Simulation summary

Task: estimate the hybrid DFT (HSE06) result for F substituting for O (site 2 of 4) in CaTiGe2O7 (C2) (1 in 21).
Answer: net spin magnetization integrated over the cell 1 Bohr magnetons and largest local magnetic moment (spin contribution) 0.740 Bohr magnetons

Q: What does r²SCAN+D3(BJ)+SOC give for the (11-20) surface plane of TiTa2WN4 (No. 156) (7.2 Å film)?
A: The E_vac − EF is 4.48 eV.

Q: What does DFT-LDA give for a neutral copper antisite on the selenium site (site 2 of 2) in YScCu2O2Se2 (No. 99) (32-atom cell, from the pure elements) (remark: doubtful: it includes the strain energy of another functional's geometry)?
A: The formation enthalpy is 3.47 eV.

Task: estimate the DFT (PBEsol) result for Co12Cu3Pd (No. 187).
Answer: net magnetic moment μ 1.17 μ_B/atom

Task: estimate the DFT (r2SCAN) result for substitutional beryllium on the cobalt site in CsCl-type CoGa (1 in 16) (remark: doubtful: it includes the strain energy of another functional's geometry).
Answer: energy of substitution 0.49 eV

Q: What does hybrid DFT (HSE06) give for Tl16AlGa (No. 12)?
A: The formation energy is 0.07 eV per atom.

Task: estimate the DD-RSH-CAM+SOC result for Zn6STe5 (No. 6).
Answer: calculated largest eigenvalue gap in the neighborhood of the Fermi level 1.760 eV and calculated energy separation between the highest filled and lowest empty states 1.760 eV

Task: estimate the DFT (r2SCAN) result for Sc5Sn2Sb (I4/mcm).
Answer: density of states within about 0.4 eV of the Fermi energy 1.060 states/eV per atom